Computed values

lanthanum aluminum germanide (LaAl3Ge2) (space group #194) was studied in DFT-r2SCAN, where its reflectance at a wavelength of 450 nm equals 67 %, its reflectance at a wavelength of 550 nm equals 63 %, its reflectance at a wavelength of 633 nm equals 67 % and its reflectance at a wavelength of 650 nm equals 68 %.